DFT results

monoclinic HfO2, C-Nb pair (C_{O}–Nb_{Hf}), charge -2, spin 1/2, on the O site with 4 Hf at a mean 2.20 Å, about C1 symmetry, nucleus: Hf with 7 O at 2.05 to 2.27 Å, 3.43 Å from the atom with the most spin; DD-PBE0 on HSE06 geometries (remark: hardly checked against measurements for such a metal; the isotropic part lacks core polarization); A_iso(¹⁷⁷Hf) 10.2 MHz; ¹⁷⁷Hf anisotropic hyperfine parameter b (A∥ = a + 2b) -0.21 MHz